## Te-alloyed polar Pca2₁ Hf0.5Zr0.5O2 with Te on 6.25% of cation sites, 0 GPa, one Hf15Zr15Te2O64 quasirandom supercell, spatially uniform +P to −P switching, tetragonal pathway
r2SCAN+rVV10 results
volume per cation site (at the transition state): 34.02 Å³
theoretical band gap (at the transition state): 3.80 eV

## wurtzite AlN alloyed with In at 16.7% of the cation sites, (0001)-oriented film at -3% biaxial strain, single Al40In8N48 special quasirandom structure, lowest unconstrained polarization-switching path found for 48 formula units
r2SCAN+rVV10 results
volume per cation site (at the transition state): 21.93 Å³
c/a ratio (at the transition state): 1.739
theoretical band gap (at the transition state): 2.93 eV

## tetragonal (P42/nmc) HfO2 co-doped with Y on 12.5% and Ce on 6.25% of the cation sites, with compensating vacancies on 3.12% of the O sites, no applied stress, one SQS realization with cell contents Hf26Y4Ce2O62
r2SCAN+rVV10 results
remark: the tetragonal cell is distorted, and is tetragonal only on average
volume per cation site: 33.89 Å³

## rock salt AlN with Zn on 8.33% of the cation sites and Hf on 8.33% of the cation sites, stress-free, one quasi-random Al40Zn4Hf4N48 cell
r2SCAN+rVV10 results
volume per cation site: 17.49 Å³

## polar orthorhombic (Pca21) ZrO2 with Sr on 3.12% of the cation sites and compensating vacancies on 1.56% of the O sites, (001) film at 0% biaxial strain, one quasi-random Zr31SrO63 cell, uniform polarization reversal through the tetragonal structure
r2SCAN+rVV10 results
volume per cation site (at the transition state): 34.23 Å³
theoretical band gap (at the transition state): 4.21 eV

## zinc blende AlN doped with 27.1% Sc on the cation sites, no applied stress, one SQS realization with cell contents Al35Sc13N48
r2SCAN+rVV10 results
volume per cation site: 22.78 Å³

## Ca/Zr co-doped rocksalt GaN with 8.33% Ca and 8.33% Zr on the cation sites, no applied stress, one SQS realization with cell contents Ga40Ca4Zr4N48
r2SCAN+rVV10 results
volume per cation site: 21.03 Å³

## (Zn, Hf)-codoped w-GaN with Zn on 12.5% and Hf on 12.5% of cation sites, stress-free, one Ga36Zn6Hf6N48 SQS, most favourable unconstrained ferroelectric reversal path identified in a cell of 48 f.u.
r2SCAN+rVV10 results
volume per cation site (at the transition state): 24.15 Å³
c/a ratio (at the transition state): 1.619
theoretical band gap (at the transition state): 1.58 eV

## wurtzite Ga0.75Sc0.25N alloyed with In at 16.7% of the cation sites, no applied stress, one SQS realization with cell contents Ga28Sc12In8N48
r2SCAN+rVV10 results
volume per cation site: 25.29 Å³
c/a ratio: 1.591
mean internal parameter u: 0.3832

## wurtzite AlN alloyed with Gd at 16.7% of the cation sites, (0001) epitaxial film, biaxial strain of -3%, alloy modelled by one Al40Gd8N48 SQS, spatially uniform P reversal passing through hexagonal BN-like layers
r2SCAN+rVV10 results
remark: 4f levels left out
volume per cation site (at the transition state): 23.21 Å³
c/a ratio (at the transition state): 1.747
theoretical band gap (at the transition state): 2.17 eV

## ferroelectric orthorhombic (Pca2_1) HfO2 with 6.25% uncompensated oxygen vacancies (per O site), zero stress, Hf32O60 supercell, lowest-energy unconstrained polarization switching path found for 32 formula units
r2SCAN+rVV10 results
volume per cation site (at the transition state): 32.39 Å³
theoretical band gap (at the transition state): 1.29 eV

## polar orthorhombic Hf0.5Zr0.5O2 (space group 29) with cation-site La at 6.25% and compensating O vacancies on 1.56% of the O sublattice, (001)-oriented film at -1% biaxial strain, single Hf15Zr15La2O63 special quasirandom structure, lowest unconstrained polarization-switching path found for 32 formula units
r2SCAN+rVV10 results
volume per cation site (at the transition state): 33.55 Å³
theoretical band gap (at the transition state): 4.16 eV

## Sn-alloyed polar Pca2₁ HfO2 with Sn on 6.25% of cation sites, (111) layer biaxially strained by -2%, one Hf30Sn2O64 quasirandom cell, no configurational averaging
r2SCAN+rVV10 results
volume per cation site: 32.31 Å³
mean polar displacement of the anions from their fluorite sites: 0.298 Å
mean in-plane stress (positive if tensile): -9.1 GPa

## polar orthorhombic (Pca21) Hf0.5Zr0.5O2 with Sc on 12.5% of the cation sites and Ta on 12.5% of the cation sites, stress-free, one quasi-random Hf12Zr12Sc4Ta4O64 cell
r2SCAN+rVV10 results
volume per cation site: 33.02 Å³
mean polar displacement of the anions from their fluorite sites: 0.286 Å

## wurtzite Zn0.67Mg0.33O with Be on 16.7% of the cation sites, stress-free, one quasi-random Zn24Mg16Be8O48 cell, uniform polarization reversal through the layered hexagonal structure
r2SCAN+rVV10 results
volume per cation site (at the transition state): 20.90 Å³
c/a ratio (at the transition state): 1.344
theoretical band gap (at the transition state): 2.43 eV

## polar orthorhombic HfO2 (space group 29) with cation-site Ba at 3.12% and compensating O vacancies on 1.56% of the O sublattice, biaxially strained (-2%) (001) film, single Hf31BaO63 SQS, coherent polarization reversal by exchange of the polar and nonpolar spacer layers
r2SCAN+rVV10 results
volume per cation site (at the transition state): 32.58 Å³
theoretical band gap (at the transition state): 4.62 eV

## polar orthorhombic HfO2 (space group 29) with cation-site Sr at 3.12% and compensating O vacancies on 1.56% of the O sublattice, (001) film, +1% biaxial strain, Hf31SrO63 SQS cell, homogeneous polarization switching via the tetragonal phase
r2SCAN+rVV10 results
remark: the tetragonal structure is no minimum here, so the path may pass by others
volume per cation site (at the transition state): 33.86 Å³
theoretical band gap (at the transition state): 4.39 eV

## monoclinic (P21/c) ZrO2 with Mg on 3.12% of the cation sites and compensating vacancies on 1.56% of the O sites, clamped to the polar phase's (111) plane at +1% biaxial strain, in its own lowest orientation, one quasi-random Zr31MgO63 cell
r2SCAN+rVV10 results
remark: the monoclinic phase is strongly distorted
volume per cation site: 33.48 Å³
mean in-plane stress (positive if tensile): -4.2 GPa

## La- and Ta-codoped o-Hf0.5Zr0.5O2 (Pca2₁), La at 6.25% and Ta at 6.25% of the cation sublattice, (001) layer biaxially strained by -2%, one Hf14Zr14La2Ta2O64 quasirandom cell, no configurational averaging
r2SCAN+rVV10 results
volume per cation site: 33.24 Å³
mean polar displacement of the anions from their fluorite sites: 0.292 Å
mean in-plane stress (positive if tensile): -9.4 GPa

## wurtzite Al0.75Sc0.25N with Ca on 12.5% of the cation sites and compensating vacancies on 4.17% of the N sites, stress-free, one quasi-random Al30Sc12Ca6N46 cell
r2SCAN+rVV10 results
volume per cation site: 23.66 Å³
c/a ratio: 1.487
mean internal parameter u: 0.4200

## non-polar orthorhombic (Pbcn) HfO2 with Si on 6.25% of the cation sites, with the dopants filling adjacent cation planes in turn, normal to the polar phase's c axis, no external stress, supercell composition Hf30Si2O64
r2SCAN+rVV10 results
volume per cation site: 35.41 Å³

## wurtzite AlN alloyed with Dy at 8.33% of the cation sites, stress-free, one Al44Dy4N48 SQS, most favourable unconstrained ferroelectric reversal path identified in a cell of 48 f.u.
r2SCAN+rVV10 results
remark: 4f levels left out
volume per cation site (at the transition state): 22.20 Å³
c/a ratio (at the transition state): 1.599
theoretical band gap (at the transition state): 3.84 eV

## Ti-alloyed polar Pca2₁ HfO2 with Ti on 6.25% of cation sites, stress-free, one SQS (Hf30Ti2O64), homogeneous switching, polar layers become spacers and spacers become polar
r2SCAN+rVV10 results
volume per cation site (at the transition state): 34.82 Å³
theoretical band gap (at the transition state): 3.83 eV

## wurtzite GaN with Sc on 33.3% of the cation sites, stress-free, one quasi-random Ga32Sc16N48 cell
r2SCAN+rVV10 results
volume per cation site: 24.46 Å³
c/a ratio: 1.573
mean internal parameter u: 0.3864